Simulation summary

| crystal | case | functional | average in-plane Young's modulus Y_2D [N/m] |
|---|---|---|---|
| indium(III) chloride (InCl₃) | 2D sheet | r²SCAN | 20.51 |
| ordered In₀.₅Ga₀.₅Cl₃ | 2D sheet | PBEsol | 22.94 |